DFT results

Formula	Case	Theory	Remark	Result
α-cristobalite SiO2(101) surface with 4.9 single silanol groups/nm²	reaction O-SiH2(SiH3)* + NH3 → O-SiH2(NH2)* + SiH4 (co-reactant's ligand exchange; following O-H* + Si3H8 → O-SiH2(SiH3)* + SiH4; the grafted Si is bonded to one O of the surface), periodic cell with a 1.63 nm² cross section	transition-state theory on rev-vdW-DF2//r²SCAN+rVV10	r2SCAN+rVV10 missed its lab check on barriers; a higher saddle may lie on the way	log10 of the rate of crossing the barrier in s⁻¹ (from the gas at 1 Torr, per free site, 100 °C) -10.6; log10 of the rate of crossing the barrier in s⁻¹ (from the gas at 1 Torr, per free site, 200 °C) -7.9; log10 of the rate of crossing the barrier in s⁻¹ (from the gas at 1 Torr, per free site, 300 °C) -6.2; log10 of the rate of crossing the barrier in s⁻¹ (from the gas at 1 Torr, per free site, 400 °C) -5.0; log10 of the rate constant of crossing the barrier in s⁻¹ (from the adsorbed state, 100 °C) -9.8; log10 of the rate constant of crossing the barrier in s⁻¹ (from the adsorbed state, 200 °C) -5.3
clean InSb(110)	reaction Al(CH3)3(g) → Al(CH3)2* + CH3* (dissociative adsorption; Al(CH3)2 goes to the Sb atom and CH3 to the In atom) at two bonded surface atoms (bare In and bare Sb), 1.80 nm² cell	transition-state theory on rev-vdW-DF2//r²SCAN+rVV10	r2SCAN+rVV10 missed its lab check on barriers	log10 of the rate of crossing the barrier in s⁻¹ (from the gas at 1 Torr, per free site, 300 °C) 0.8; log10 of the rate of crossing the barrier in s⁻¹ (from the gas at 1 Torr, per free site, 400 °C) 0.7; log10 of the rate of crossing the barrier in s⁻¹ (from the gas at 1 Torr, per free site, 500 °C) 0.7; log10 of the rate constant of crossing the barrier in s⁻¹ (from the adsorbed state, 300 °C) 9.0; log10 of the rate constant of crossing the barrier in s⁻¹ (from the adsorbed state, 400 °C) 9.6; log10 of the rate constant of crossing the barrier in s⁻¹ (from the adsorbed state, 500 °C) 10.0
H/Ge(111) at a coverage of one H on every top-layer Ge atom	etch step Cl2(g) → Cl (on a further Ge) + Cl (on a further Ge), with the surface's Ge-Ge and Ge-Ge parted, and Ge-H formed (the first reaction of Cl2 near the Ge-Ge back bond of (*Ge)2GeCl2; once the site has reacted with 1 HCl), periodic slab with a lateral area of 1.25 nm²	transition-state theory on HSE06-D3(BJ)//r²SCAN+rVV10	r2SCAN+rVV10 missed its lab check on barriers; a lower path may exist; another bond may react more easily; its electronic state is in doubt	log10 of the rate of crossing the barrier in s⁻¹ (from the gas at 1 Torr, per free site, 25 °C) -8.2; log10 of the rate of crossing the barrier in s⁻¹ (from the gas at 1 Torr, per free site, 250 °C) -3.3; log10 of the rate of crossing the barrier in s⁻¹ (from the gas at 1 Torr, per free site, 600 °C) -0.5; log10 of the rate constant of crossing the barrier in s⁻¹ (from the adsorbed state, 25 °C) -2.7; log10 of the rate constant of crossing the barrier in s⁻¹ (from the adsorbed state, 250 °C) 3.9; log10 of the rate constant of crossing the barrier in s⁻¹ (from the adsorbed state, 600 °C) 7.5
2×1-reconstructed Si(100) surface with each dimer atom capped by a single hydrogen atom	reaction Si-H* + WCl5 → Si-WCl4* + HCl (ligand exchange on a hydrogen-ended surface), periodic cell with a 1.18 nm² cross section	transition-state theory on HSE06-D3(BJ)//r²SCAN+rVV10	not checked against measurements	log10 of the rate of crossing the barrier in s⁻¹ (from the gas at 1 Torr, per free site, 200 °C) 0.8; log10 of the rate of crossing the barrier in s⁻¹ (from the gas at 1 Torr, per free site, 300 °C) 0.7; log10 of the rate of crossing the barrier in s⁻¹ (from the gas at 1 Torr, per free site, 400 °C) 0.6; log10 of the rate constant of crossing the barrier in s⁻¹ (from the adsorbed state, 100 °C) 0.4; log10 of the rate constant of crossing the barrier in s⁻¹ (from the adsorbed state, 200 °C) 3.0; log10 of the rate constant of crossing the barrier in s⁻¹ (from the adsorbed state, 300 °C) 4.8
bare GaAs (001) slab with a c(4×4)β surface reconstruction	reaction SbH3(g) → SbH2* + H* (dissociative adsorption) at the two atoms of one dimer (bare As and bare As), dimer in the middle position of its block, in-plane cell area 1.28 nm²	transition-state theory on RPBE//r²SCAN+rVV10	r2SCAN+rVV10 missed its lab check on barriers	log10 of the rate of crossing the barrier in s⁻¹ (from the gas at 1 Torr, per free site, 400 °C) -8.0; log10 of the rate of crossing the barrier in s⁻¹ (from the gas at 1 Torr, per free site, 550 °C) -5.9; log10 of the rate of crossing the barrier in s⁻¹ (from the gas at 1 Torr, per free site, 700 °C) -4.5
non-crystalline HfF4	ligand transfer F* + SiCl3(CH3) → Cl* + SiFCl2(CH3), which hands Cl to a top Hf atom (originally bonded to 6 F), lateral cell area of 1.39 nm²	transition-state theory on RPBE//r²SCAN+rVV10	r2SCAN+rVV10 missed its lab check on barriers; one site of one small amorphous model	log10 of the rate of crossing the barrier in s⁻¹ (from the gas at 1 Torr, per free site, 150 °C) -14.0; log10 of the rate of crossing the barrier in s⁻¹ (from the gas at 1 Torr, per free site, 250 °C) -11.4; log10 of the rate of crossing the barrier in s⁻¹ (from the gas at 1 Torr, per free site, 350 °C) -9.6
chlorinated α-Al2O3(0001), with 5.1 terminal Cl and 5.1 bridging OH per nm²	reaction O-H* + BCl3 → O-BCl2* + HCl (first ligand exchange), 1.37 nm² cell	transition-state theory on rev-vdW-DF2//r²SCAN+rVV10	r2SCAN+rVV10 missed its lab check on barriers	log10 of the rate of crossing the barrier in s⁻¹ (from the gas at 1 Torr, per free site, 100 °C) -17.7; log10 of the rate of crossing the barrier in s⁻¹ (from the gas at 1 Torr, per free site, 200 °C) -13.3; log10 of the rate of crossing the barrier in s⁻¹ (from the gas at 1 Torr, per free site, 300 °C) -10.4; log10 of the rate of crossing the barrier in s⁻¹ (from the gas at 1 Torr, per free site, 400 °C) -8.3; log10 of the rate constant of crossing the barrier in s⁻¹ (from the adsorbed state, 100 °C) -9.3; log10 of the rate constant of crossing the barrier in s⁻¹ (from the adsorbed state, 200 °C) -4.5
otherwise H-covered 4H-SiC(000-1)	reaction H2O(g) → OH* + H* (dissociative adsorption) at two neighbouring top atoms (bare C and bare C), 0.98 nm² slab cell	transition-state theory on r²SCAN+rVV10	this method missed its lab check on barriers; a lower path may exist; a spin crossing wasn't calculated	log10 of the rate of crossing the barrier in s⁻¹ (from the gas at 1 Torr, per free site, 1100 °C) 1.9; log10 of the rate of crossing the barrier in s⁻¹ (from the gas at 1 Torr, per free site, 1350 °C) 2.3; log10 of the rate of crossing the barrier in s⁻¹ (from the gas at 1 Torr, per free site, 1600 °C) 2.6
hydroxylated monoclinic HfO2(-111), with 2.3 terminal OH and 2.3 bridging OH per nm²	reaction O-SiH2(NHtBu)* + H2O → O-SiH2(OH)* + tBuNH2 (co-reactant's ligand exchange; following O-H* + SiH2(NHtBu)2 → O-SiH2(NHtBu)* + tBuNH2; the grafted Si is bonded to two O of the surface), 1.31 nm² cell	transition-state theory on RPBE//r²SCAN+rVV10	r2SCAN+rVV10 missed its lab check on barriers; a higher saddle may lie on the way; the barrier may be largely the molecule's release from another site	log10 of the rate of crossing the barrier in s⁻¹ (from the gas at 1 Torr, per free site, 300 °C) -9.6; log10 of the rate of crossing the barrier in s⁻¹ (from the gas at 1 Torr, per free site, 400 °C) -7.9; log10 of the rate constant of crossing the barrier in s⁻¹ (from the adsorbed state, 100 °C) -12.7; log10 of the rate constant of crossing the barrier in s⁻¹ (from the adsorbed state, 200 °C) -7.2; log10 of the rate constant of crossing the barrier in s⁻¹ (from the adsorbed state, 300 °C) -3.7; log10 of the rate constant of crossing the barrier in s⁻¹ (from the adsorbed state, 400 °C) -1.2
β-Ga2O3(010), hydroxylated, terminal OH 5.8 nm⁻², bridging OH 5.8 nm⁻²	reaction O-Sn(iPr)(NMe2)2* + H2O → O-Sn(iPr)(NMe2)(OH)* + HNMe2 (co-reactant's ligand exchange; following O-H* + Sn(iPr)(NMe2)3 → O-Sn(iPr)(NMe2)2* + HNMe2; the grafted Sn is bonded to one O and two OH of the surface), 1.37 nm² slab cell	transition-state theory on RPBE//r²SCAN+rVV10	r2SCAN+rVV10 missed its lab check on barriers; a barrierless path may exist; a higher saddle may lie on the way; the barrier may be largely the molecule's release from another site; the reference surface relaxed to a lower form	log10 of the rate of crossing the barrier in s⁻¹ (from the gas at 1 Torr, per free site, 100 °C) 3.5; log10 of the rate of crossing the barrier in s⁻¹ (from the gas at 1 Torr, per free site, 200 °C) 3.0; log10 of the rate of crossing the barrier in s⁻¹ (from the gas at 1 Torr, per free site, 300 °C) 2.6; log10 of the rate of crossing the barrier in s⁻¹ (from the gas at 1 Torr, per free site, 400 °C) 2.4
β-Si3N4(0001) with NH2 at 6.0 × 10¹⁴ cm⁻² and NH at 6.0 × 10¹⁴ cm⁻²	reaction N-Si(SiCl3)Cl2* + NH2 → N-Si(SiCl3)Cl(NH2)* + Cl (ligand's substitution by a radical; following N-H* + Si2Cl6 → N-Si(SiCl3)Cl2* + HCl; the grafted Si is bonded to one NH of the surface; SiCl3 = trichlorosilyl), periodic cell with a 1.50 nm² cross section	transition-state theory on rev-vdW-DF2//r²SCAN+rVV10	not checked against measurements; a barrierless path may exist	log10 of the rate of crossing the barrier in s⁻¹ (from the gas at 1 Torr, per free site, 400 °C) 0.5; log10 of the rate constant of crossing the barrier in s⁻¹ (from the start of the path, 100 °C) 6.7; log10 of the rate constant of crossing the barrier in s⁻¹ (from the start of the path, 200 °C) 7.7; log10 of the rate constant of crossing the barrier in s⁻¹ (from the start of the path, 300 °C) 8.3
bare Si(001)-2×1 slab with Ge substituted for all Si in the three topmost layers	reaction SiH4(g) → SiH3* + H* (dissociative adsorption) at the two atoms of one dimer (bare Ge and bare Ge), 2.36 nm² slab cell	transition-state theory on r²SCAN+rVV10	this method missed its lab check on barriers	log10 of the rate of crossing the barrier in s⁻¹ (from the gas at 1 Torr, per free site, 400 °C) 1.0; log10 of the rate of crossing the barrier in s⁻¹ (from the gas at 1 Torr, per free site, 600 °C) 1.7; log10 of the rate of crossing the barrier in s⁻¹ (from the gas at 1 Torr, per free site, 800 °C) 2.1; log10 of the rate of crossing the barrier in s⁻¹ (from the gas at 1 Torr, per free site, 1000 °C) 2.4; log10 of the rate constant of crossing the barrier in s⁻¹ (from the adsorbed state, 400 °C) 7.2; log10 of the rate constant of crossing the barrier in s⁻¹ (from the adsorbed state, 600 °C) 8.4
hydroxylated rutile SnO2(110) with 4.7 terminal and 4.7 bridging OH groups per nm²	reaction O-SnCl3* + H2O → O-SnCl2(OH)* + HCl (co-reactant's ligand exchange; following O-H* + SnCl4 → O-SnCl3* + HCl; the grafted Sn is bonded to one O and one OH of the surface), 1.29 nm² slab cell	transition-state theory on HSE06-D3(BJ)//r²SCAN+rVV10	r2SCAN+rVV10 missed its lab check on barriers; sensitive to the slab's thickness; the products lie above the transition state	log10 of the rate of crossing the barrier in s⁻¹ (from the gas at 1 Torr, per free site, 100 °C) -3.7; log10 of the rate of crossing the barrier in s⁻¹ (from the gas at 1 Torr, per free site, 200 °C) -2.6; log10 of the rate of crossing the barrier in s⁻¹ (from the gas at 1 Torr, per free site, 300 °C) -1.8; log10 of the rate of crossing the barrier in s⁻¹ (from the gas at 1 Torr, per free site, 400 °C) -1.3; log10 of the rate constant of crossing the barrier in s⁻¹ (from the adsorbed state, 100 °C) 0.4; log10 of the rate constant of crossing the barrier in s⁻¹ (from the adsorbed state, 200 °C) 3.1
InF3(01-12)	ligand transfer F* + SiCl3(CH3) → Cl* + SiFCl2(CH3), which hands Cl to a top In atom (originally bonded to 6 F), 1.17 nm² cell	transition-state theory on rev-vdW-DF2//r²SCAN+rVV10	r2SCAN+rVV10 missed its lab check on barriers	log10 of the rate of crossing the barrier in s⁻¹ (from the gas at 1 Torr, per free site, 150 °C) 1.4; log10 of the rate of crossing the barrier in s⁻¹ (from the gas at 1 Torr, per free site, 250 °C) 1.4; log10 of the rate of crossing the barrier in s⁻¹ (from the gas at 1 Torr, per free site, 350 °C) 1.3; log10 of the rate constant of crossing the barrier in s⁻¹ (from the adsorbed state, 150 °C) 9.1; log10 of the rate constant of crossing the barrier in s⁻¹ (from the adsorbed state, 250 °C) 9.8; log10 of the rate constant of crossing the barrier in s⁻¹ (from the adsorbed state, 350 °C) 10.3
(10-10) surface of fluorinated wurtzite-type ZnO, 11.9 F atoms/nm²	ligand transfer F* + SiI4 → I* + SiFI3, which hands I to a top Zn atom (originally bonded to 4 F and 1 O), lateral cell area of 1.34 nm²	transition-state theory on rev-vdW-DF2//r²SCAN+rVV10	r2SCAN+rVV10 missed its lab check on barriers; the surface is metastable, as it has a lower form	log10 of the rate of crossing the barrier in s⁻¹ (from the gas at 1 Torr, per free site, 150 °C) 1.3; log10 of the rate of crossing the barrier in s⁻¹ (from the gas at 1 Torr, per free site, 250 °C) 1.0; log10 of the rate of crossing the barrier in s⁻¹ (from the gas at 1 Torr, per free site, 350 °C) 0.8; log10 of the rate constant of crossing the barrier in s⁻¹ (from the adsorbed state, 150 °C) 8.7; log10 of the rate constant of crossing the barrier in s⁻¹ (from the adsorbed state, 250 °C) 9.4; log10 of the rate constant of crossing the barrier in s⁻¹ (from the adsorbed state, 350 °C) 9.9
β-ZrF4(100) slab with one ZrF4 unit added	ligand transfer F* + AlCl(CH3)2 → Cl* + AlF(CH3)2, which hands Cl to the added Zr atom (originally bonded to 6 F; already with 1 Cl in place of as many F), lateral cell area of 1.54 nm²	transition-state theory on ωB97M-V//r²SCAN+rVV10	r2SCAN+rVV10 missed its lab check on barriers; a lower path may exist; the products lie above the transition state	log10 of the rate of crossing the barrier in s⁻¹ (from the gas at 1 Torr, per free site, 350 °C) 4.1; log10 of the rate constant of crossing the barrier in s⁻¹ (from the adsorbed state, 150 °C) 1.8; log10 of the rate constant of crossing the barrier in s⁻¹ (from the adsorbed state, 250 °C) 3.9; log10 of the rate constant of crossing the barrier in s⁻¹ (from the adsorbed state, 350 °C) 5.3